Calculated properties

1. hafnium dioxide [Pca2₁, orthorhombic], V_O-Hᵢ complex: PBE0 (remark: the atom fills the vacancy) pair binding energy for (V_O-Hᵢ) (q = +1) formed from V_O (q = 0) + Hᵢ (q = +1) (energy released on pairing) 2.70 eV